DFT results

- amorphous In-Zn oxide (In:Zn = 1:1), metal atom (of those within 4 Å) whose 1s level changes most at an O vacancy (charge +2): DFT (r2SCAN) (remark: such values missed their lab check, which had only other elements; a learned potential made the glass; some sites aren't minima in HSE06; some sites include a lasting rearrangement of the glass) mean absolute ¹¹⁵In NQCC (C_Q) for 15 sites occupied by In 271 MHz, ¹¹⁵In C_Q magnitude (min. of 15 In sites) 173 MHz, ¹¹⁵In quadrupole coupling e²qQ/h (C_Q), largest magnitude among 15 sites occupied by In 397 MHz, ¹¹⁵In C_Q magnitude std. dev. (1σ, 15 In sites) 71 MHz, mean absolute ¹¹⁵In NQCC (C_Q) for the 5 sites with 4 O in the first coordination shell 295 MHz, mean absolute ¹¹⁵In NQCC (C_Q) for the 8 sites with 5 O in the first coordination shell 254 MHz
- extra O atom at an interstitial site near the amorphous HfO2/amorphous In2O3 interface, 2.3 Å deep in the a-In2O3 layer measured from interface 2, with bonds to 1 In and 1 O when charged +2, and to 3 In when charged -2: hybrid DFT (HSE06) (remark: one site in one model; not converged with the cell's size; this method missed its lab check) U_eff (q = +1) 0.35 eV
- extra O atom at an interstitial site near the amorphous Al2O3/amorphous InGaZnO4 interface, 1.5 Å into the amorphous InGaZnO4 from interface 2, bonded to 1 In + 2 O at charge +2, bonded to 1 Al + 1 Ga + 1 In + 1 Zn at charge -2, Fermi level at the VBM of amorphous InGaZnO4, against O2 molecules: DFT (r2SCAN) (remark: one site in one model; not checked against measurements) formation energy of the +1 charge state 0.16 eV, formation energy of the 0 charge state 0.86 eV
- reactant complex of the gas-phase reaction Hf(CH3)2Cp2 + HOSiH2OSiH2OH → Hf(OSiH2OSiH2OH)(CH3)2Cp + CpH, singlet; path: direct proton transfer from the second OH; second reactant: a molecular model of a pair of neighbouring silanols; surface modeled: silica: r2SCAN-D4//ωB97X-D3(BJ) (remark: not checked against measurements) relative enthalpy ΔH at 298 K (isolated reactants taken as zero) -27.7 kJ mol⁻¹